DFT results

[r2SCAN+U, harmonic] La2MgNiO6 in C2/m: lowest optical phonon at Γ (negative if imaginary) by r2SCAN+U = 54 cm⁻¹, highest phonon at Γ without the LO shift by r2SCAN+U = 703 cm⁻¹, lowest phonon among the waves that double the cell (negative if imaginary) by r2SCAN+U = 23 cm⁻¹, most imaginary phonon (negative, or 0 if there is none) by r2SCAN+U = 0 cm⁻¹, top of the phonon spectrum by r2SCAN+U = 712 cm⁻¹, mean phonon frequency by r2SCAN+U = 346 cm⁻¹